CePtAl5 in No. 123 / r2SCAN / sizes of spin moments (with spin-orbit coupling, Ce) 0.61 μB
Li6Te2S in No. 139 / HSE06 / theoretical band gap 3.24 eV
Ba3Dy2O5Cl2 in No. 139 / r2SCAN / bulk over shear modulus 2.11 / longitudinal sound speed 4.44 km/s / transverse sound speed 2.39 km/s / mean sound speed 2.67 km/s / Debye temperature 292 K / minimum lattice thermal conductivity 0.69 W/(m K)
Ca6Zn5Al in Cmmm / r2SCAN / states at the Fermi level per eV per atom of its element (Ca 3d) 0.60 / states at the Fermi level per eV per atom of its element (Zn 3d) 0.006 / states at the Fermi level per eV per atom of its element (Al 3p) 0.77
Y3Pd2Ge3 in No. 63 / r2SCAN / states at the Fermi level 0.27 per eV per atom
ZrTeS2 in No. 11 / r2SCAN+rVV10 / hole density of states mass 1.4 m_e / effective density of valence states at 300 K 4e+19 per cm³ / distance to the next valence band 0.28 eV
AgFe2I6Cl2 in No. 147 / r2SCAN+U+rVV10 / nearest neighbours (Fe–Cl) 2.15 Å / nearest neighbours (Fe–I) 2.58 Å / nearest neighbours (Ag–I) 2.93 Å
KAg2ZnF5 in No. 71 / r2SCAN / field gradient Vzz (K) 1.48 ×10²¹ V/m² / field gradient's asymmetry (K) 0.54 / quadrupole coupling size (K) 2.15 MHz / highest NQR line (K) 1.13 MHz / field gradient Vzz (Ag) 4.64 ×10²¹ V/m² / field gradient's asymmetry (Ag) 0.95
Ti4Rh2Pd3 in No. 12 / r2SCAN / site moments (Rh) -0.05 μB
K2TlBiCl6 in No. 146 / r2SCAN shifted to the HSE06 gap + SOC / refractive index at long wavelengths 1.88 / electronic permittivity 3.55 / refractive index at 589 nm 1.99 / birefringence at long wavelengths 0.015 / birefringence at 589 nm 0.018 / onset of direct absorption at 1 per μm 2.71 eV
YHf5 in P-62m / r2SCAN / formation energy 0.07 eV per atom
La2ZnGa3Al4 in No. 115 / r2SCAN / states at the Fermi level 0.39 per eV per atom